Calculated properties

Task: estimate the r²SCAN result for Hg3Zn2Te5 (I-4m2) (remark: doubtful: the gap is so narrow that the bands may be inverted).
Answer: directional harmonic mean hole mass ⟨1/m<sub>h</sub>*⟩⁻¹ 0.060 m_0